Within r2SCAN+rVV10, Ta in place of Al at the 180° domain wall on (10-10) in wurtzite AlN (the zigzag inversion boundary IDB*, charge +2, one defect per 185 Å² of wall) is found to have a smallest Ta bond length, most stable domain-wall configuration of 1.92 Å, a Ta Bader charge at the energetically favored wall site of 2.54 e, a d<sub>min</sub>(Ta) in the preferred domain of 1.94 Å and a Bader charge of Ta in its preferred domain of 2.54 e.